First-principles data

titanite-type CaGe2O5 (C2/c, monoclinic) / r²SCAN / lattice vibrational free energy at 50 K: 75 meV/atom / lattice vibrational free energy at 100 K: 74 meV/atom / lattice vibrational free energy at 200 K: 66 meV/atom / lattice vibrational free energy at 298 K: 52 meV/atom / lattice vibrational free energy at 600 K: -25 meV/atom / lattice vibrational free energy at 1000 K: -182 meV/atom
CaMn2Bi2 (P21/m, monoclinic) / r²SCAN / lattice vibrational free energy at 50 K: 19 meV/atom / lattice vibrational free energy at 100 K: 12 meV/atom / lattice vibrational free energy at 200 K: -17 meV/atom / lattice vibrational free energy at 298 K: -57 meV/atom / lattice vibrational free energy at 600 K: -225 meV/atom / lattice vibrational free energy at 1000 K: -508 meV/atom